DFT results

Formula & Symmetry & Theory & Absorption of a small sphere in water (400 to 700 nm) [μm²/μm³] & Absorption of a small sphere in water (700 to 1350 nm) [μm²/μm³] \\
\hline
Y8As3NSe4 & R-3m & r2SCAN & 11 & 21 \\
RhSn & P213 & r2SCAN & 13 & 4.3 \\
CaAu$_{7}$ & Fm$\bar{3}$m & r2SCAN & 32 & 2.9 \\
Ti$_{6}$Sn$_{2}$C & Fm$\bar{3}$m & r2SCAN & 14 & 5.7 \\
Sc$_{4}$AgAu$_{2}$Zn & R$\bar{3}$m & r2SCAN & 23 & 11 \\
BaCuAgGe2 & I-4m2 & r2SCAN & 18 & 11 \\
Mg2InSn3 & P4/mmm & r2SCAN & 6.5 & 1.7 \\
La$_{6}$As$_{5}$Se & C2/m & r2SCAN+rVV10 & 9.7 & 2.2 \\
Y$_{2}$HfN$_{3}$ & I4/mmm & r2SCAN & 11 & 35 \\
ScZrGe$_{4}$ & Amm2 & r2SCAN & 12 & 3.8 \\
Sc3TlC & Pm-3m & r2SCAN & 11 & 3.4 \\
Ba$_{2}$Au$_{17}$ & R$\bar{3}$m & r2SCAN & 26 & 4.0 \\